{"formula": "Cu(hfac)(cod) adsorbed on Al/Cu-terminated η2-CuAl(001) (axes b < c < a)", "case": "cod: 1,5-cyclooctadiene, hfac: hexafluoroacetylacetonate", "xc": "rev-vdW-DF2", "remark": "an adsorbed state has a lower form, perhaps behind a barrier; some starts fell apart, so it may be short-lived", "longest oxygen-carbon bond length in the adsorbate [Å]": 1.44, "longest carbon-fluorine bond length in the adsorbate [Å]": 1.38}